DFT-PBEsol gives Ag4 Pd1 Sr1 [#187] (biaxially strained by -1% in the (10-10) plane) an average volume per atom of 19.9 Å³ per atom. AM05 gives C1 Mo3 N3 Zr1 [#156] (using the TiMo3CN3 cell parameters) a DOS within ~0.2 eV of E_F of 0.370 states/eV per atom. DD-r2SCANH gives Rb2Zn2OSe2 [C2/m] (+2% uniaxial strain along [100]) a calculated E_g (direct) of 3.818 eV. PBEsol+SOC gives Pd1 Rh3 Y4 [#123] a DOS within ~0.2 eV of E_F of 0.537 states/eV per atom. PET-OMat-S (machine-learned potential) predicts that Fe1 Pd1 Re1 [#156] (using the ReFeNi cell parameters) (remark: without LO-TO splitting) has a highest optical phonon frequency at Γ of 328 cm-1. DFT-PBEsol predicts that Al3 Au2 [#164] (remark: without LO-TO splitting) has a highest optical phonon frequency at Γ of 273 cm-1. DFT (r2SCAN) gives S1 Sc1 Se1 Tl1 [#187] (remark: without LO-TO splitting) a highest optical phonon frequency at Γ of 336 cm-1. HISS predicts that Ag1 Au1 In1 Pd1 [#119] has an average volume per atom of 17.4 Å³ per atom.